Calculated properties

When Au2HfAl [Fm-3m] is calculated with r2SCAN, the density of states at the Fermi level with spin-orbit coupling is 0.27 per eV per atom.
When La2RhAg [P2_1/m] is calculated with r2SCAN, the cell volume per atom is 27 Å³ per atom.
We ran r2SCAN on CoPtGe2 [P2_1/m] and found that its density of states at the Fermi level is 0.19 per eV per atom.
When VRh6Sb [P4/mmm] is calculated with r2SCAN, the n(Sb 5p) per atom summed over filled states is 3.1 and the centre of gravity of the occupied Sb 5p states with respect to the Fermi energy is -5.14 eV.
When Li2YbTa2O7 [I4/mmm] is calculated with r2SCAN, the shortest Ta–O bond length is 1.89 Å, the shortest Li–O bond length is 2.06 Å and the shortest Yb–O bond length is 2.67 Å.
We ran HSE06 on CaFeSiO5 [C2/c] and found that its largest magnitude of the magnetisation integrated over one Fe-centred atomic sphere is 3.30 Bohr magnetons.
When La6PdSb2 [P-62m] is calculated with r2SCAN+rVV10, the cell volume per atom is 31 Å³ per atom.
We ran r2SCAN on La2CuIn3 [Pmm2] and found that its C44 is 38.3 GPa, its C55 is 39.0 GPa and its C66 is 42.1 GPa.
When AgAuZn2 [Fm-3m] is calculated with r2SCAN, the reflectance at 450 nm is 55 %, the reflectance at 550 nm is 50 %, the reflectance at 633 nm is 93 % and the reflectance at 650 nm is 94 %.
When KCaInTe3 [Cmcm] is calculated with r2SCAN+rVV10, the magnitude of the Ca quadrupole coupling constant is 1.74 MHz, the max. NQR freq. (Ca) is 0.373 MHz, the EFG Vzz (In) is -9.95 ×10²¹ V/m², the In quadrupolar asymmetry parameter ηQ is 0.60, the magnitude of the In quadrupole coupling constant is 186 MHz and the max. NQR freq. (In) is 30.0 MHz.
When CdCr2PaO8 [I-4m2] is calculated with r2SCAN+U, the energy above the convex hull is 126 meV atom⁻¹, the calculated density is 6.05 g/cm^3 and the formation enthalpy with spin-orbit coupling is -2.356 eV/atom.
We ran r2SCAN on Rb3CuCd2F9 [C2/m] and found that its valence-band separation Ev1 − Ev2 within the VBM spin channel is 0.63 eV.
When Ba2SrSbO6 [Fm-3m] is calculated with r2SCAN, the reflectance at 450 nm is 8 %, the reflectance at 550 nm is 7 %, the reflectance at 633 nm is 5 % and the reflectance at 650 nm is 6 %.
When Ta6Mo5Mn [Immm] is calculated with r2SCAN, the shortest Ta–Mo bond length is 2.75 Å and the shortest Ta–Mn bond length is 2.79 Å.
When Au6In [P4/mmm] is calculated with r2SCAN, the calculated electronic band gap is 0.0 eV.
When Sr2IrGe [Amm2] is calculated with r2SCAN, the colour parameter L* is 76, the CIELAB a* is 4, the b* value is -1 and the C* (CIELAB color) is 4.
When Ca3Sn4 [Immm] is calculated with r2SCAN, the n(Sn 5s) per atom summed over filled states is 1.6, the centre of gravity of the occupied Sn 5s states with respect to the Fermi energy is -7.59 eV, the n(Sn 5p) per atom summed over filled states is 3.4 and the centre of gravity of the occupied Sn 5p states with respect to the Fermi energy is -2.52 eV.
When Sc7Rh2Bi2 [Imm2] is calculated with r2SCAN, the net magnetization is 0.0 μB/atom.
When Sr2AgGaF8 [C2/m] is calculated with r2SCAN, the cell volume per atom is 15 Å³ per atom.
We ran r2SCAN on Li2NbO3 [C2/m] and found that its hole effective mass along [010] is 1.7 m0, its valence-band hole effective mass at an angle of 11° to the reciprocal axis a* is 1.7 m0 and its hole effective mass at 11° from the c axis is 10 m0.
When ZnNiF6 [R-3] is calculated with r2SCAN+U, the shear modulus G is 36.7 GPa, the tensile modulus is 87.6 GPa, the Poisson's ratio is 0.20, the calculated density is 4.47 g/cm^3, the B is 43.5 GPa and the universal elastic anisotropy (AU) is 2.2.
We ran r2SCAN on La3AgAl3Si2 [P-62m] and found that its average Bader volume per La atom is 22.8 Å3, its average Bader volume per Ag atom is 25.8 Å3, its average Bader volume per Al atom is 18.1 Å3 and its average Bader volume per Si atom is 28.6 Å3.
When Mg3HfTi2N6 [C2/m] is calculated with r2SCAN, the bulk modulus B is 209 GPa.
When Ag2HgSiSe2S2 [Fmm2] is calculated with r2SCAN, the average Bader volume per Ag atom is 22.7 Å3, the average Bader volume per Hg atom is 26.3 Å3, the average Bader volume per Si atom is 7.4 Å3, the average Bader volume per Se atom is 30.1 Å3 and the average Bader volume per S atom is 27.0 Å3.